Calculated properties

Within DFT-r2SCAN, NaAlSe$_2$ (I$\bar{4}$2d) is found to have a hole mass (harmonic mean over directions) of 0.622 m_e. AgIn$_5$ (Cmmm) was studied in SCAN+rVV10, where its density of states within about 0.2 eV of the Fermi level equals 0.408 states/eV per atom. Bi2RuFeO6 (P4/mmm) was studied in r2SCAN+rVV10, where its net magnetic moment equals 0.6 μB/atom. CsPCl$_6$ (F$\bar{4}$3m) was studied in PET-OMat-S (machine-learned potential), where its shear modulus (Hill average) equals 1.45 GPa, its Young's modulus (Hill average) equals 3.95 GPa, its elastic constant C11 equals 5.68 GPa, its elastic constant C12 equals 4.09 GPa, its elastic constant C44 equals 2.18 GPa and its Poisson's ratio (Hill average) equals 0.358.